DFT results

HSE06+D3 run on W3S2Se2Te2 [P3m1], at 0.5 GPa finished: change in volume = -1.341 %
HSE06 run on MgZrTe2 [P6_3/mmc], at 2 GPa finished: change in volume = -2.661 %
PBEsol run on MgCdCo2Ni2In2 [P-4m2], at 8 GPa finished: change in volume = -5.282 %
r2SCAN run on NiCu3Al [I4mm], at 7.5 GPa finished: change in volume = -4.107 %
r2SCAN run on TaMoRh2 [P4/mmm], at 2.5 GPa finished: change in volume = -0.898 %
r²SCAN+D3(BJ) run on fluorine [I4/m], at 4 GPa finished: change in volume = -18.66 %
r2SCAN run on Ca2IrZnC [P4/mmm], at 15 GPa finished: change in volume = -14.32 %
r²SCAN+D3(BJ) run on Ti2SnSe6 [P-31m], at 0.5 GPa finished: change in volume = -1.549 %
r2SCAN run on Sr3Pb3N2Bi2 [P-3m1], at 2 GPa finished: change in volume = -5.014 %
r2SCAN run on Nb3W4Mo [I4/mmm], at 10 GPa finished: change in volume = -3.547 %
HSE06 run on ZnS [P63mc], at 2.5 GPa finished: change in volume = -2.916 %
r2SCAN run on TaWMo2C4 [P3m1], at 4.5 GPa finished: change in volume = -1.240 %